[r²SCAN] Ga dangling bond with three N back-bonds plus an added S atom near the interface between SiO₂ and the polar faces of GaN, 0.7 Å into the GaN from interface 1, the Ga face, (0001), of GaN against SiO2 (remark: one site in one model; the site was built around H, so may be tight; a lower structure may be missing; the passivant also bonds to other atoms; not checked against measurements): sulfur binding energy (positive when bound, relative to the free atom) for a charge-conserving reaction at q = +1 = 2.86 eV, sulfur binding energy (positive when bound, relative to the free atom) for a charge-conserving reaction at q = 0 = 3.70 eV, sulfur binding energy (positive when bound, relative to the free atom) for a charge-conserving reaction at q = -1 = 5.64 eV, binding energy of S in the p-type limit (E_F at the GaN VBM, free-atom reference, positive if bound) = 2.86 eV, binding energy relative to an isolated S atom with the Fermi level at midgap of GaN (positive = bound) = 2.86 eV, S binding energy E_b (free-atom reference, positive if bound, E_F at the GaN CBM) = 4.94 eV
[HSE06] V_O + S near the interface of a-La₂O₃ on a-SiO₂, 1.8 Å into the amorphous La2O3 from interface 1 (remark: one site in one model; the defect moves or rebonds away from this site; a lower structure may be missing; includes a wider rearrangement of the stack; an unsure charge correction; its depth differs with its charge; not checked against measurements): sulfur binding energy (positive when bound, relative to the free atom) for a charge-conserving reaction at q = +2 = 4.05 eV
[r²SCAN] Si dangling bond (backed by two N and one O) with added S near the interface of SiO2 on Si3N4, 0.7 Å into the amorphous Si3N4 from interface 2 (remark: one site in one model; the site was built around H, so may be tight; a lower structure may be missing; not checked against measurements): sulfur binding energy (positive when bound, relative to the free atom) for a charge-conserving reaction at q = 0 = 3.36 eV, sulfur binding energy (positive when bound, relative to the free atom) for a charge-conserving reaction at q = -1 = 3.92 eV, dissociation energy for release of a free S atom, E_F at midgap of a-Si₃N₄ = 3.92 eV, energy released on binding a free S atom, with the Fermi level at the conduction-band minimum of amorphous Si₃N₄ = 3.92 eV
[HISS] an O vacancy with added S near the interface of amorphous Al2O3 on amorphous InGaZnO4, 0.4 Å into the amorphous Al2O3 from interface 2 (remark: one site in one model; includes a wider rearrangement of the stack; a lower state of another sort isn't counted; an unsure charge correction; a lower structure may be missing; not checked against measurements): energy released on binding a free S atom, with the Fermi level at the conduction-band minimum of amorphous InGaZnO₄ = 3.54 eV